1. AlF3, recoiling F atom, α-AlF3 structure, bonded to 2 Al, 176-atom cell at 0 K, kicked about 3° off [-1010], 78° from pointing at a bonded neighbour, on a line that passes 0.2 Å from the F atom 3.4 Å ahead, one trajectory after a recoil of 20.6 eV: PBEsol on r2SCAN geometries (remark: not checked against measurements) stored energy of the relaxed damage 5.23 eV
2. cubic aluminium arsenide (F-43m), As recoil, 144-atom simulation box at 0 K, one trajectory at recoil energy 18.8 eV, 4 bonded Al neighbours, knock-on along [0.32 -0.48 1] at 26° to the direction towards one of them, Al atom 2.2 Å forward along the recoil axis and 1.1 Å off it: RPBE on r2SCAN geometries (remark: not checked against measurements) stored energy of the relaxed damage 4.70 eV